Simulation summary

lone Nb adatom at a square-microfaceted A step on Al(111); RPBE (remark: the same calculation in r2SCAN+rVV10 missed its lab check on metal adatoms; the adatom is metastable, as it's lower once it enters or rearranges the surface; functionals disagree on its spin); adsorption energy at the base of the step, with respect to an isolated atom (negative means binding): -4.946 eV